HSE06 hybrid DFT predicts that Ge2As2Se5 [P-3m1] has a calculated bandgap of 0.70 eV.